Computed values

compound  system  method  remark  net Bader charge of the adsorbate [e]  adsorption-induced work function shift Δφ for a surface area of 1.82 nm² per adsorbate [eV]  harmonic ν_max of the adsorbate [1/cm]
Rh(hfac) adsorbed on Rh(100)  hfac: hexafluoroacetylacetonate  rev-vdW-DF2  a bond is so stretched that an adsorbate may be little more than its pieces  -0.94  0.13  3078